Calculated properties

| compound | space group | system | theory | mean outward relaxation of the nearest neighbours around the defect [angstrom] | largest displacement of a host atom [angstrom] |
|---|---|---|---|---|---|
| Ga2Al3As5 | P1 | neutral vacant gallium site (site 1 of 2), 30-atom host supercell | PBEsol | -0.272 | 0.283 |
| Tl8SeS4Te3 | Cmm2 | neutral selenium antisite on the tellurium site (site 2 of 2), 32-atom host supercell | PBEsol | -0.082 | 0.088 |